Relaxed structures from a DFT study of amorphous Ni45Al30C25; melt-quenched

They can include metastable forms, forms that only their symmetry keeps from distorting, and reference structures, such as a clean host or a free molecule. Many lattices were held, and may come from another functional. Learned potentials proposed many of the starting structures, and made any amorphous part.

A cell of the glass (42 Al, 35 C and 63 Ni atoms), relaxed in PBEsol with its volume free:
140
Lattice="11.4413 0 0 0 11.4413 0 0 0 11.4413" pbc="T T T"
Ni 3.062 7.786 0.011
Ni 10.092 2.189 0.21
Al 7.399 5.907 0.268
Al 11.211 4.31 0.403
Al 0.315 8.263 0.433
Al 3.68 10.19 0.451
Ni 1.131 2.163 0.623
Ni 6.763 3.554 0.567
Ni 1.4 6.001 0.645
C 7.105 11.103 0.569
Al 9.424 0.031 0.736
Al 0.956 11.062 0.763
C 8.318 2.457 0.938
C 10.967 6.377 0.856
Ni 4.871 5.544 1.026
Al 5.914 1.369 1.067
Ni 5.955 9.608 1.121
Al 2.676 4.036 1.321
Al 3.298 1.421 1.421
C 9.87 5.858 1.516
Al 8.501 8.877 1.465
Ni 8.966 4.134 1.635
C 2.36 7.3 1.742
C 3.083 6.113 1.936
Ni 2.19 9.184 2.12
Al 5.883 7.292 2.198
Ni 10.796 9.804 2.221
Ni 4.784 3.114 2.303
Ni 11.274 0.907 2.375
Ni 8.317 6.585 2.385
Ni 6.856 11.229 2.538
Ni 0.561 7.347 2.58
Ni 7.562 2.276 2.739
Al 6.665 4.729 2.719
C 5.127 9.05 2.74
Ni 4.136 10.856 2.75
C 9.683 0.036 2.864
Al 11.179 3.173 2.884
C 8.409 0.564 3.173
Ni 2.093 2.585 3.209
Ni 1.553 5.16 3.177
C 3.825 8.85 3.185
Ni 4.195 5.352 3.286
Al 1.743 11.409 3.327
Ni 10.291 5.399 3.376
C 8.158 8.169 3.613
C 0.306 8.898 3.616
Ni 8.614 9.961 3.72
Al 5.382 1.311 3.772
C 7.155 7.237 3.945
Ni 10.027 8.007 3.963
Al 2.985 7.226 4.161
Ni 9.716 1.495 4.314
Al 6.36 9.373 4.318
Al 8.785 3.665 4.362
C 3.543 0.254 4.475
Ni 6.192 3.468 4.612
Ni 2.946 9.791 4.642
C 2.709 1.387 4.721
C 1.062 9.346 4.713
Al 10.699 10.735 4.677
Al 3.783 3.284 4.793
Al 0.467 6.551 4.844
Ni 7.42 0.567 4.879
Ni 0.682 1.412 4.894
C 5.185 4.971 4.916
Ni 8.233 5.882 4.958
Al 1.224 3.986 5.174
C 4.445 6.047 5.185
C 9.898 6.79 5.496
Ni 4.988 10.993 5.452
Al 6.229 6.975 5.737
Ni 10.419 4.996 5.874
C 10.539 1.956 5.955
Ni 1.765 8.134 6.024
C 11.062 3.223 6.233
Al 8.296 10.092 6.155
Ni 0.985 10.527 6.217
Al 10.794 8.409 6.476
C 6.011 0.566 6.601
C 2.724 3.708 6.595
Ni 3.926 7.177 6.582
Al 6.88 4.374 6.677
Ni 6.074 9.084 6.738
Ni 9.105 1.018 6.846
Al 2.429 1.566 6.758
C 7.209 1.157 6.877
Ni 5.433 2.421 6.891
Al 3.584 9.634 6.989
Al 8.728 6.772 7.227
C 3.883 3.321 7.352
Ni 0.122 1.145 7.475
Ni 0.526 6.357 7.488
Al 9.529 3.664 7.633
C 2.256 7.249 7.612
Ni 4.421 0.393 7.719
Ni 0.914 3.704 7.667
Al 3.006 5.313 7.838
Al 10.386 10.551 7.971
Ni 5.676 6.542 8.216
Ni 1.128 8.764 8.243
Ni 7.623 2.466 8.301
Ni 8.104 9.081 8.29
C 6.327 8.397 8.524
C 5.022 8.904 8.52
Al 1.804 11.071 8.494
Ni 5.118 4.204 8.57
Ni 7.793 5.078 8.694
Al 7.414 11.375 8.663
Ni 10.318 8.176 8.937
C 0.611 5.089 8.995
Ni 3.509 7.772 8.954
Ni 3.498 2.31 9.075
Al 9.732 1.498 9.261
Al 10.054 5.842 9.362
Ni 3.926 10.18 9.419
C 4.291 0.571 9.577
Al 1.063 2.046 9.555
Ni 10.899 3.696 9.638
C 0.043 9.642 9.608
C 6.25 5.508 9.733
Ni 7.401 7.269 9.735
Al 5.812 2.137 9.754
Al 1.42 6.86 9.758
C 8.825 8.509 10.032
Ni 11.385 0.04 10.115
Ni 1.966 4.277 10.142
Al 3.92 5.81 10.292
Al 8.568 3.589 10.4
Ni 1.726 9.567 10.476
Ni 2.672 0.598 10.615
Al 5.349 8.345 10.637
Ni 5.709 11.284 10.63
Ni 7.606 9.77 10.714
Ni 7.78 1.252 10.834
C 2.704 2.558 10.933
C 5.736 4.813 10.869
Ni 10.094 9.575 10.977
Ni 4.367 3.48 11.155
Ni 9.426 7.193 11.272
